| formula | space group | theory | formation energy from the elements [eV/atom] |
|---|---|---|---|
| triclinic Mn11GaGe11O33(BO3) | P1, no. 1 | r2SCANh | -1.97 |
| orthorhombic MgTeO3 | Pnma, no. 62 | r2SCAN+U | -1.94 |